Calculated properties

crystal, symmetry, case, method, remark, result
3C-SiC, F-43m, "S on C's site, charge +2, no free-carrier scattering, 1e20 defects/cm³", HSE06 (partly with r2SCAN force constants) + T-matrix and Boltzmann transport, the same calculation in r2SCAN missed its lab check on dopants that give free carriers; the defect's scattering is probably a little low, mean defect-induced phonon scattering rate at 2 THz 0.064 ns⁻¹; mean defect-induced phonon scattering rate at 3 THz 0.38 ns⁻¹; mean defect-induced phonon scattering rate at 4 THz 1.6 ns⁻¹; mean defect-induced phonon scattering rate at 6 THz 24 ns⁻¹; mean defect-induced phonon scattering rate at 8 THz 140 ns⁻¹; mean defect-induced phonon scattering rate at 12 THz 62 ns⁻¹
w-AlN, -, "Sb incorporated on the Al sublattice (SbAl), q = +2, defect density 1×10²⁰ cm⁻³, without phonon-carrier scattering", HSE06 (partly with r2SCAN force constants) + T-matrix and Boltzmann transport, the same calculation in r2SCAN missed its lab check on dopants that give free carriers; the defect's scattering is probably a little low, mean defect-induced phonon scattering rate at 2 THz 2.3 ns⁻¹; mean defect-induced phonon scattering rate at 3 THz 23 ns⁻¹; mean defect-induced phonon scattering rate at 4 THz 220 ns⁻¹; mean defect-induced phonon scattering rate at 6 THz 140 ns⁻¹; mean defect-induced phonon scattering rate at 8 THz 94 ns⁻¹; mean defect-induced phonon scattering rate at 12 THz 90 ns⁻¹
α-Al2O3, R-3c, "V on Al's site, charge -1, 3 unpaired electrons, no free-carrier scattering, 1e20 defects/cm³", HSE06 (partly with r2SCAN force constants) + T-matrix and Boltzmann transport, the same calculation in r2SCAN missed its lab check on dopants that give free carriers; the defect's scattering is probably a little low; leaves out scattering by the defect's spin or reorientation, mean defect-induced phonon scattering rate at 2 THz 0.25 ns⁻¹; mean defect-induced phonon scattering rate at 3 THz 1.4 ns⁻¹; mean defect-induced phonon scattering rate at 4 THz 5.3 ns⁻¹; mean defect-induced phonon scattering rate at 6 THz 51 ns⁻¹; mean defect-induced phonon scattering rate at 8 THz 87 ns⁻¹; mean defect-induced phonon scattering rate at 12 THz 100 ns⁻¹
BN, F-43m, "P on B's site, charge +2, no free-carrier scattering, 1e20 defects/cm³", r2SCAN + T-matrix and Boltzmann transport, this method missed its lab check on dopants that give free carriers; the defect's scattering is probably a little low, mean defect-induced phonon scattering rate at 3 THz 0.072 ns⁻¹; mean defect-induced phonon scattering rate at 4 THz 0.25 ns⁻¹; mean defect-induced phonon scattering rate at 6 THz 1.5 ns⁻¹; mean defect-induced phonon scattering rate at 8 THz 6.7 ns⁻¹; mean defect-induced phonon scattering rate at 12 THz 97 ns⁻¹; mean defect-induced phonon scattering rate at 16 THz 90 ns⁻¹